First-principles data

rev-vdW-DF2 run on CH3 on F/Mo(110) at an F precoverage of 10.7 atoms/nm², in-plane cell area 1.12 nm² (remark: the layer has a lower arrangement that the search missed) finished: shortest bond from adsorbate C to surface Mo = 2.32 Å, C-H bond length within the adsorbate = 1.11 Å
rev-vdW-DF2 run on cyclo[CCCHCHCHCH] adsorbed on Mo/N-terminated β-Mo2N(001) finished: shortest bond from adsorbate C to surface Mo = 2.14 Å, longest C-C bond length within the adsorbate = 1.45 Å